An yttrium atom occupying a zirconium lattice site in Ba3Zr2TaO9 (space group #164) (1 of 4 replaced) was studied in DFT (r2SCAN), where its electronic density of states near the Fermi level (within about 0.4 eV) equals 0.147 states/eV per atom.

A vanadium atom occupying a chromium lattice site in Ti2CrIr (space group #225) (with 25% vanadium) was studied in WC, where its electronic density of states near the Fermi level (within about 0.4 eV) equals 0.962 states/eV per atom, its spin polarization near E_F equals -34.77 %, its net spin magnetization integrated over the cell equals 3.265 μB and its largest on-site spin moment equals 1.292 μB.

Neutral titanium on the niobium site in Ti2NbCo3 (space group #74) (supercell of 24 atoms) was studied in hybrid DFT (HSE06), where its electronic density of states near the Fermi level (within about 0.4 eV) equals 0.408 states/eV per atom.

Within DFT (r2SCAN), HfRu3C (space group #166) is found to have an electronic density of states near the Fermi level (within about 0.4 eV) of 0.297 states/eV per atom.

Neutral vanadium on the tantalum site in TaVAl (space group #74) (supercell of 36 atoms) was studied in DFT (r2SCAN), where its electronic density of states near the Fermi level (within about 0.4 eV) equals 0.782 states/eV per atom.

Within hybrid DFT (HSE06), a phosphorus atom occupying a tellurium lattice site in Zr6RuTe2 (space group #157) (1 of 6 replaced) is found to have an electronic density of states near the Fermi level (within about 0.4 eV) of 0.528 states/eV per atom.

A neutral Se interstitial in Y8Si3Te3Se (space group R-3m) (30-atom cell) was studied in r²SCAN+D3(BJ), where its electronic density of states near the Fermi level (within about 0.4 eV) equals 0.307 states/eV per atom.

Within DFT (r2SCAN), a sulfur atom occupying an oxygen lattice site in La3ScO (space group #166) (1 of 7 replaced) is found to have an electronic density of states near the Fermi level (within about 0.4 eV) of 1.014 states/eV per atom.

ScNiNO (space group #47) was studied in DFT (PBEsol), where its electronic density of states near the Fermi level (within about 0.4 eV) equals 0.329 states/eV per atom and its largest on-site spin moment equals 1.151 μB.

A manganese atom occupying a cobalt lattice site in SrCo2C2 (space group #139) (1 of 10 replaced) was studied in DFT (PBEsol), where its electronic density of states near the Fermi level (within about 0.4 eV) equals 0.353 states/eV per atom.

Neutral interstitial carbon in TiHf4NbC6 (space group #156) (supercell of 48 atoms) was studied in AM05, where its electronic density of states near the Fermi level (within about 0.4 eV) equals 0.221 states/eV per atom.

A neutral vacancy on the scandium sublattice in ScNbGe (space group #139) (supercell of 30 atoms) was studied in DFT (PBEsol), where its electronic density of states near the Fermi level (within about 0.4 eV) equals 0.808 states/eV per atom.

Within DFT (PBEsol), Ni6InPdSn3Sb (space group #25) is found to have an electronic density of states near the Fermi level (within about 0.4 eV) of 0.586 states/eV per atom, a modulus of rigidity (Hill average) of 38.63 GPa, an E_Hill of 105.8 GPa, a max. Γ phonon freq. (computed cell) of 271.8 cm⁻¹, an alloy formation enthalpy from the Pmm2 parent compounds Ni6In2Sn3Sb and Ni6Pd2Sn3Sb of -11.54 meV atom⁻¹ and a Poisson's ratio (Hill) of 0.370.

Neutral titanium on the cobalt site in Ti2Co (space group #140) (supercell of 24 atoms) was studied in DFT (r2SCAN), where its electronic density of states near the Fermi level (within about 0.4 eV) equals 1.249 states/eV per atom.

Within v2-sregTM, Co2CuSi2 (space group #127) is found to have an electronic density of states near the Fermi level (within about 0.4 eV) of 0.337 states/eV per atom.

Ti3Ru2Cu (space group #123) was studied in hybrid DFT (HSE06), where its electronic density of states near the Fermi level (within about 0.4 eV) equals 0.483 states/eV per atom.